First-principles data

Q: What does r2SCAN+rVV10 give for Hf₀.₄₆Al₀.₂₅Zr₀.₁₇Si₀.₁₂O₁.₈₇₅ glass (remark: a learned potential made the glass)?
A: The Cahill-Pohl minimum thermal conductivity at 300 K is 1.0 W/(m K), the Cahill-Pohl minimum thermal conductivity at high temperature is 1.2 W/(m K), the longitudinal speed of sound is 5.36 km/s and the transverse speed of sound is 2.84 km/s.

Task: estimate the r2SCAN meta-GGA result for amorphous Si56W44 (remark: a learned potential made the glass).
Answer: density 10.8 g/cm³

Q: What does HSE06 hybrid DFT give for Al₀.₅₆Si₀.₃₁Mg₀.₁₃O₁.₅₉ glass (remark: a learned potential made the glass)?
A: The calculated gap with tail states is 5.135 eV.

Task: estimate the r2SCAN+rVV10 result for Ge₃₁S₅₀Se₁₉ glass (remark: a learned potential made the glass).
Answer: mean Born charge (Ge) 2.49 e, mean Born charge (S) -1.19 e and mean Born charge (Se) -0.86 e

Task: estimate the r2SCAN+rVV10 result for Hf₀.₈₈Zr₀.₁₂O₂ glass (remark: a learned potential made the glass; this method failed its lab check; its conductivities tend to be low).
Answer: Allen-Feldman thermal conductivity (600 K) 1.04 W/(m K)

Task: estimate the r2SCAN+rVV10 result for Ge₁₄Te₈₆ glass (remark: a learned potential made the glass).
Answer: density 5.53 g/cm³

Task: estimate the r2SCAN+rVV10 result for Si₀.₇₁P₀.₁₅Mg₀.₁₄O₁.₉₃₅ glass (remark: a learned potential made the glass).
Answer: density 2.42 g/cm³

Q: What does r2SCAN+rVV10 give for Hf₀.₄₉Ti₀.₂₉Al₀.₂₂O₁.₈₉ glass (remark: a learned potential made the glass)?
A: The harmonic heat capacity (500 K) is 0.459 J/(g K) and the harmonic heat capacity (600 K) is 0.477 J/(g K).

Q: What does r2SCAN+rVV10 give for Ge₄₄Se₃₃Si₂₃ glass (remark: a learned potential made the glass; this method failed its lab check; its conductivities tend to be low)?
A: The Allen-Feldman thermal conductivity (100 K) is 0.209 W/(m K), the Allen-Feldman thermal conductivity (150 K) is 0.230 W/(m K), the Allen-Feldman thermal conductivity (200 K) is 0.240 W/(m K), the Allen-Feldman thermal conductivity (250 K) is 0.245 W/(m K), the Allen-Feldman thermal conductivity (400 K) is 0.251 W/(m K) and the Allen-Feldman thermal conductivity (500 K) is 0.252 W/(m K).

Q: What does r2SCAN+rVV10 give for amorphous Ge47As16Se37 (remark: a learned potential made the glass; this method failed its lab check; its conductivities tend to be low)?
A: The Allen-Feldman thermal conductivity (600 K) is 0.218 W/(m K).

Task: estimate the r2SCAN+rVV10 result for Al₀.₇₅Hf₀.₂₅OxNy glass (N/(N+O) = 0.12) (remark: a learned potential made the glass).
Answer: density 5.192 g/cm³, Young's modulus 167.120 GPa, mean coordination of the cations 4.910, mean bond length 1.916 Å and formation energy -3.101 eV/atom

Q: What does r2SCAN meta-GGA give for amorphous Al38Y23Si21B18 oxide (remark: a learned potential made the glass)?
A: The static dielectric constant is 8.442.

Q: What does r2SCAN+rVV10 give for amorphous Sb40Se32Te28 (remark: a learned potential made the glass; this method failed its lab check; its conductivities tend to be low)?
A: The Allen-Feldman thermal conductivity at 300 K is 0.167 W/(m K) and the thermal diffusivity at 300 K is 0.136 mm²/s.

Task: estimate the r2SCAN+rVV10 result for amorphous Si67La23Al10 oxynitride with 29% N (remark: a learned potential made the glass).
Answer: density 3.714 g/cm³, Young's modulus 108.498 GPa, mean coordination of the cations 4.750, mean bond length 1.994 Å and formation energy -2.600 eV/atom

Task: estimate the a learned potential result for As₃₅Se₁₄.₆Si₉Te₄₁.₄ glass.
Answer: density 4.744 g/cm³, number density 30.681 atoms/nm³ and mean coordination 2.592

Q: What does r2SCAN+rVV10 give for amorphous Hf76Al19Nb5 oxide (remark: a learned potential made the glass)?
A: The harmonic heat capacity (100 K) is 0.123 J/(g K), the harmonic heat capacity (150 K) is 0.186 J/(g K), the harmonic heat capacity (200 K) is 0.237 J/(g K), the harmonic heat capacity (250 K) is 0.276 J/(g K), the harmonic heat capacity (300 K) is 0.305 J/(g K) and the harmonic heat capacity (400 K) is 0.343 J/(g K).

Task: estimate the r2SCAN+rVV10 result for amorphous Si50Al29Hf21 oxide (remark: a learned potential made the glass).
Answer: electronic dielectric constant 2.75 and static dielectric constant 7.23

Task: estimate the a learned potential result for amorphous Ge16Te84.
Answer: density 5.464 g/cm³, number density 27.698 atoms/nm³ and mean coordination 2.568

Task: estimate the r2SCAN+rVV10 result for As₄₇Ge₉Te₄₄ glass (remark: a learned potential made the glass; this method failed its lab check; its conductivities tend to be low).
Answer: Allen-Feldman thermal conductivity (100 K) 0.125 W/(m K), Allen-Feldman thermal conductivity (150 K) 0.131 W/(m K), Allen-Feldman thermal conductivity (200 K) 0.133 W/(m K), Allen-Feldman thermal conductivity (250 K) 0.134 W/(m K), Allen-Feldman thermal conductivity (400 K) 0.135 W/(m K) and Allen-Feldman thermal conductivity (500 K) 0.136 W/(m K)

Q: What does HSE06 hybrid DFT give for Ru_Hf in O₀.₆₆₆₇Hf₀.₃₃₃₃ glass (mean across sites) (remark: this method missed its lab check; a learned potential made the glass)?
A: The vertical level above valence band (charge -2 to -1) is 2.51 eV and the vertical level below conduction band (charge -2 to -1) is 3.11 eV.

Task: estimate the r2SCAN+rVV10 result for Ge₃₁In₁₂Se₄₄Si₁₃ glass (remark: a learned potential made the glass).
Answer: density 4.729 g/cm³, Young's modulus 36.026 GPa, mean coordination 3.100, mean bond length 2.498 Å and formation energy -0.206 eV/atom

Q: What does r2SCAN+D3 give for Ge₃₉Se₃₀.₅Te₃₀.₅ glass (remark: a learned potential made the glass)?
A: The calculated gap without tail states is 1.141 eV.

Task: estimate the r2SCAN+rVV10 result for Ta₀.₇₃Ti₀.₁₇Si₀.₁O₂.₃₆₅ glass (remark: a learned potential made the glass).
Answer: harmonic heat capacity (500 K) 0.402 J/(g K) and harmonic heat capacity (600 K) 0.418 J/(g K)

Q: What does r2SCAN+rVV10 give for Al₀.₆₄Y₀.₃₆O₁.₅ glass (remark: a learned potential made the glass)?
A: The harmonic heat capacity (500 K) is 0.734 J/(g K) and the harmonic heat capacity (600 K) is 0.766 J/(g K).